- purple plague (AuAl2) (space group Fm-3m), Mn dopant on an Al site: optB86b-vdW on r²SCAN geometries (remark: not checked against measurements) solution energy of Mn relative to bulk Mn and bulk Al 1.21 eV
- amorphous In-Ga-Zn oxide (In:Ga:Zn = 2:1:3), In atom (bonded to 5 O at 2.04 to 2.30 Å), defect-free, quenched sample 7: LAK on r²SCAN geometries (remark: such values missed their lab check, which had only other elements; a learned potential made the glass) C_Q(¹¹⁵In) 394 MHz
- hexagonal lanthanum oxide (space group P-3m1), pair made of a Si dopant on a La site and a Zr dopant on a La site, charge +1, spin 1/2, about Cs symmetry, nucleus: La with 7 O at 2.37 to 2.72 Å, 5.76 Å from the atom with the most spin, mean of 2 alike: HSE06 hybrid DFT (remark: this charge is never the stable one) net spin within the atom's Voronoi cell 0.001 electrons
- OH-terminated α-cristobalite SiO2(101) with 4.9 single Si-OH groups per nm², band of the Si-O stretch of O bonded to Ru and Si (mixed with the bend of OH bonded to Ru and Si; one mode per cell) at the reacting site after the step O-Ru(EtCp)* + N2H4 → O-Ru(NHNH2)* + EtCpH (earlier: Ru(EtCp)(dmpd) binds at O-H and loses dmpd as Hdmpd; dmpd = 2,4-dimethylpentadienyl), A_cell = 1.6 nm²: DFT (PBEsol) (remark: not checked against measurements; the product may have lower forms) I_IR per cell (E ⊥ surface) 190 km/mol
- silicon (Si) (space group Fd-3m), interstitial silver atom at a pure-edge Lomer dislocation, Burgers vector 1/2⟨110⟩, line along ⟨110⟩, glide plane (001), core structure: 5/7 ring, one defect per 15.4 Å of line: r2SCAN meta-GGA (remark: the crystal between the cell's cores is strongly sheared) d_NN(Ag) at the dislocation core, q = +1 2.53 Å, q_Löwdin(Ag) at the dislocation core, defect charge q = +1 0.74 e, lowest-energy site to core center distance (q = +1) 0.8 Å, Voronoi excess volume, before segregation, of its most favourable core site at charge +1 8.6 %
- a 3-atom In cluster on bare Ge(100), with buckled dimers (p(2×2)), unreacted with the surface: DFT (PBEsol) (remark: the same calculation in r2SCAN+rVV10 missed its lab check; may include a change of the surface itself) energy change on going from the flat-lying to the heaped or upright form 1.17 eV
- H3O⁺-assisted hydrolysis of GeH(SiH3)(OH)–SiH3 (a cluster mimicking SiGe) at the Ge–Si bond in water, extra explicit H2O: 3, etchant: 1 mol/L, pathway: direct, no adduct: PBE0-D3(BJ)/SMD//B3LYP-D4 (remark: this method missed its lab check; the change with temperature is unreliable; a structure keeps a stray imaginary mode; probably too high, as the hydronium must stay beside the bond; ωB97M-V's barriers for Ge and SiGe are far above those from measured etch rates) log₁₀(k_TST/s⁻¹) per bond (80 °C, [etchant] = 1 M) -15.2, log₁₀(k_TST/s⁻¹) per bond (160 °C, [etchant] = 1 M) -11.7
- IGZO (InGaZnO4) (space group P2/m), pair made of a N dopant on an O site and a Sn dopant on a Ga site, ordered-cation cell, O site, neighbours 2 Ga + 2 Zn, d_avg = 2.03 Å, M = 1 μB (q = +1), M = 0 μB (q = 0), metastable at q = 0: r²SCAN + one-dimensional multiphonon theory with HSE06 coupling (remark: other routes probably dominate; depends on where the coupling is taken; such values missed their lab check badly, and real capture can be far faster) direct NMP electron capture cross section, 300 K, charge state +1 8.4e-15 cm²
- ruthenium (10-10) surface, bare before adsorption, with 17.4 × 10¹⁴ Cl atoms/cm² adsorbed, reaction HCl(g) → Cl(surface) + 1/2 H2(g), A = 0.92 nm² per surface cell: rev-vdW-DF2//r²SCAN+rVV10 (remark: r2SCAN+rVV10 missed its lab check; a rebuilt layer, which a real surface needn't reach; its electronic state is in doubt; r2SCAN+rVV10's magnetism here may be an artefact) average ΔE of reaction over the coverage range from zero to the present coverage -0.51 eV
- amorphous Hf2Si2O5N2, one triplet O2 molecule, at one cell's lowest site, centred 2.42 Å from the nearest atom of the undisturbed glass, closest contact O to Hf 2.28 Å: PBE0-D3(BJ) on r²SCAN+rVV10 geometries (remark: not checked against measurements; a learned potential made the glass; the search can miss sites where the gas takes an electron or reacts; the gas is partly an ion, which semilocal DFT favours; some of the gas's spin passes to the glass) solution energy (relative to the free gas, negative if bound) 0.10 eV
- Si-Ge bond breaking by HF2⁻(aq) in SiGe modeled as a Si(GeH3)(SiH3)(OH)-GeH3 cluster, 3 extra explicit H2O, [etchant] = 1 M, associative pathway: r²SCAN-D4/SMD//B3LYP-D4 (remark: this method missed its lab check; no saddle was found, so a constrained structure stands in for it) free energy of the second transition state (Si–Ge bond breaking) relative to the isolated reactants at 25 °C 55.9 kJ/mol
- Ir(cycloocta-1,5-diene)(C5H5)_ads → Ir(cyclo[CCH2CH2CHCHCH2CH2CH])(C5H5)_ads + H_ads on the (100) facet of iridium, cod: 1,5-cyclooctadiene: optB88-vdW//rev-vdW-DF2 (remark: the same calculation in rev-vdW-DF2 missed its lab check) forward barrier E_a,fwd, referenced to the adsorbed reactant 0.77 eV, transition-state level on the energy profile, with the gas-phase reactant as zero -0.94 eV
- (0001) surface of fluorinated α-Al2O3, 10.2 F atoms/nm², reaction Al(CH3COO)2* + F* + CH3COOH(g) → Al(CH3COO)3* + HF(g) at a top Al atom (originally bonded to 3 F and 3 O), rebuilt surface, 1.37 nm² simulation cell: ωB97M-V//r²SCAN+rVV10 (remark: not checked against measurements; the surface has many rebuilt forms, and lower ones may exist) reaction energy of ligand uptake 0.07 eV
- reaction Sc(Me-amd)3* → Sc(CH3NC(CH3)NCH2)(Me-amd)2* + H* on Sc/Si-terminated ScSi(010) (axes c < a < b), Me-amd: N,N'-dimethylacetamidinate: rev-vdW-DF2 (remark: this method puts whole depositions too far uphill) reaction energy E_rxn, non-interacting separate adsorbates 0.03 eV
- W2C (space group P-31m), Ta on W's site: PBEsol on r²SCAN geometries (remark: not checked against measurements) solution energy of Ta relative to bulk Ta and bulk W -1.03 eV
- c-indium oxide, pair made of a Sn dopant on an In site and an O self-interstitial, ground-state structure at each charge state q: HSE06 hybrid DFT (remark: not checked against measurements) defect relaxation volume in charge state +1 at E_F = E_VBM 6.6 Å3, Ω_rel for q = +1 with E_F at the conduction-band minimum 12.5 Å3, minimum dE_f/dε over defect orientations for biaxial tensile strain in the (001) plane, q = +1, E_F at the VBM -96 meV/%, maximum dE_f/dε over defect orientations for biaxial tensile strain in the (001) plane, q = +1, E_F at the VBM -43 meV/%, strain derivative of the defect formation energy for uniaxial stress along [110] (tensile strain positive), charge state +1, E_F at the VBM, minimum over defect orientations -81 meV/%, max. dE_f/dε over orientations (uniaxial stress ∥ [110], tensile ε > 0, q = +1, E_F = E_VBM) 16 meV/%
- the reaction Ru(Me-amd)2(CO)2* + H* → Ru(Me-amd)(CO)2* + HMe-amd* on Ru/Si-terminated CsCl-type RuSi(110), HMe-amd: N,N'-dimethylacetamidine, Me-amd: N,N'-dimethylacetamidinate: rev-vdW-DF2 (remark: this method puts whole depositions too far uphill) reaction energy E_rxn, non-interacting separate adsorbates -2.32 eV
- Mo(110)/bcc-Ta(110) (coincidence interface, interfacial solute: Zr), interfacial solute density of one atom per 0.63 nm², 9:8 surface cells in coincidence at 19.5°, tantalum layer strained by 1.1% and 1.1%: r2SCAN meta-GGA (remark: not checked against measurements; an idealized interface, with no sites tried inside the Ta; an atom of the conductor has entered the other material) free-surface segregation energy of a substitutional solute in molybdenum, segregated to the Mo fracture surface (negative if bound) -1.01 eV
- Mo2C (space group Pbcn), Pt on C's site: PBEsol on r²SCAN geometries (remark: not checked against measurements) heat of solution of platinum (references: bulk Pt, diamond-phase carbon) 5.44 eV
- clean GaAs(110), neutral S atom on As's site, 1.35 nm² cell: r²SCAN+rVV10 average S-host bond distance d_avg (surface atomic layer) 2.39 Å, average S–host bond length for S in the second atomic layer 2.46 Å, mean distance from S in the third atomic layer to its bonded host neighbours 2.49 Å, mean S–host nearest-neighbor distance in the fourth atomic layer 2.47 Å, average bond length between a S atom in the sixth atomic layer and its host neighbors 2.47 Å
- one Si atom on a suspended h-BN monolayer with a N-centred tetravacancy (the N and its three nearest neighbours removed), in the landing configuration: HSE06-D3(BJ) on r²SCAN+rVV10 geometries (remark: bonds of the sheet break open) largest opposing on-site moment, absolute value inside the PAW augmentation sphere 0.61 Bohr magnetons, magnitude of the largest atomic moment in its PAW sphere 0.61 Bohr magnetons, calculated electronic bandgap at the Gamma point (periodic sheet, 68 atoms) 2.19 eV
- the reaction AlI3* → AlI2* + I* on Al/Ni-terminated NiAl(110) precovered with 1.2 iPr-amd per nm², 1.64 nm² cell, iPr-amd: N,N'-diisopropylacetamidinate: harmonic transition-state theory on rev-vdW-DF2 (remark: this method missed its lab check on clean surfaces' barriers; a bond is so stretched that an adsorbate may be little more than its pieces; an adsorbed state may be short-lived; it may split as it lands; no saddle was found on the path; may be too fast, as any rise to the separated fragments isn't counted) log10(k_1/s⁻¹), forward step, T = 200 °C 13.0, log10(k_1/s⁻¹), forward step, T = 300 °C 13.1, log10(k_1/s⁻¹), forward step, T = 400 °C 13.1
- uncovered Mo(110) substrate, one impact of a neutral 75 eV Ar atom, normal incidence, aimed at a point 0.1 Å from the middle of the widest gap between the top atoms, trajectory passing 1.56 Å and 1.72 Å from two topmost Mo atoms, slab at 0 K, at peak force on the projectile: r2SCAN meta-GGA (remark: not checked against measurements; one trajectory, not a mean) relative potential energy (reference: substrate at rest, projectile far from the surface) 44.98 eV
- zinc-blende SiGe, Cu in an interstitial position, atomically ordered alloy, net magnetization 0 μB/cell (q = +1), 1 μB/cell (q = 0): HISS (remark: such values missed their lab check) PL FWHM (0 K, electron capture, initial charge +1) 0.05 eV, free-to-bound emission linewidth at 0 K (hole capture in charge state 0) 0.05 eV
- initially bare amorphous HfO2, then modified (O replaced by 2 Cl: 0.8 per nm²), recoil ejection of HfCl from the surface, kick along the outward normal to the group HfCl as a whole with ligands that it shared with its neighbours, which has 5 Hf-O and 1 Cl-Hf bonds to the surface and whose Hf lies 1.50 Å below the highest atom, 1.19 nm² cell at 0 K, one trajectory after a recoil of 20.46 eV, the departing fragment being the kicked atoms with any ligands that hung on them, less any that have broken away: r²SCAN molecular dynamics (remark: a learned potential made the glass) spin moment integrated in the departing fragment's atomic spheres at 13.7 fs 0.00 Bohr magnetons, spin moment integrated in the departing fragment's atomic spheres at 25.08 fs 0.00 Bohr magnetons, spin moment integrated in the departing fragment's atomic spheres at 39.47 fs 0.00 Bohr magnetons, spin moment integrated in the departing fragment's atomic spheres at 53.89 fs 0.00 Bohr magnetons, spin moment integrated in the departing fragment's atomic spheres at 69.73 fs 0.00 Bohr magnetons, spin moment integrated in the departing fragment's atomic spheres at 89.2 fs 0.00 Bohr magnetons
- a-In–Ga–Zn–O with cation ratio In:Ga:Zn = 4:1:1, O atom (bonded to 3 In and 1 Ga; 3.18 Å from the defect) at an O vacancy with one H 3.2 Å away (charge -1; as H on metal; the missing O was bonded to 2 In, 1 Ga and 1 Zn; the metals nearest to the vacant site are Ga at 1.5 Å, In at 1.9 Å, In at 2.1 Å, Ga at 3.7 Å and In at 3.8 Å): HSE06 on r²SCAN geometries (remark: such values missed their lab check; a learned potential made the glass; it may ionize in a larger cell; metals trap two of the electrons, and in HSE06 such forms are almost never as stable as charge +1; includes a lasting rearrangement of the glass) C_Q(¹⁷O) 2.54 MHz
- antipolar o-HfO2 (Pbca) with 6.25% La cation substitution compensated by 1.56% vacancies on the O sublattice, epitaxial constraint: polar phase (111), biaxial strain -3%, orientation of lowest energy for this phase, 1 SQS, Hf30La2O63: HSE06 on r²SCAN+rVV10 geometries (remark: not checked against measurements) calculated band gap (counting any defect levels) 4.94 eV
- free-standing (101) slab of tetragonal (P42/nmc) ZrO2 with 6 cation layers, Mg in the cation layer nearest the surface, 1 Mg-for-Zr substitution and 1 missing O per 45 Å² cell, nothing adsorbed, axes of the 3.6 × 3.6 × 5.2 Å cell: one-shot HSE06 on r²SCAN+rVV10 orbitals and geometries (remark: the same calculation in r2SCAN+rVV10 missed its lab check; the doped film is only metastable with the dopants in the middle; includes a rearrangement of a face with the dopants in the middle) segregation energy from the film center, negative if favorable -1.045 eV per Mg
- gaseous TaO2H, name: hydridodioxotantalum: binary-encounter-Bethe (BEB) theory on G0W0 levels//ωB97X-D3(BJ) (remark: not checked against measurements) total ionization cross section at an incident electron energy of 12 eV 0.128 Å², total ionization cross section at an incident electron energy of 15 eV 1.33 Å², total ionization cross section at an incident electron energy of 20 eV 3.33 Å², total ionization cross section at an incident electron energy of 30 eV 5.84 Å², total ionization cross section at an incident electron energy of 50 eV 7.95 Å², total ionization cross section at an incident electron energy of 70 eV 8.57 Å²
- gaseous AlCl3(py), name: trichloro(pyridine)aluminium: binary-encounter-Bethe (BEB) theory on G0W0 levels//ωB97X-D3(BJ) (remark: this method missed its lab check) maximum total EI cross section 25.5 Å²
- reconstructed clean β-Ga2O3(010) surface after adsorption of 10.2 HCl molecules per nm², removal of one surface atom as GaCl3(g), A = 1.37 nm² per surface cell: RPBE//r²SCAN+rVV10 (remark: not checked against measurements; a rebuilt layer, which a real surface needn't reach; an upper bound) ΔE_removal at the most favorable site found, with any ligands drawn from the surface -0.04 eV
- titanium nitride (TiN) (space group Fm-3m), F randomly substituted for N, 12.0 defects per 100 lattice sites, i.e. 24% of the N sublattice: DFT (PBEsol) rms displacement u_rms of atoms from their lattice sites 0.27 Å, max. principal strain vs. ideal crystal of equal volume, any cell, ±2 % points 0.9 %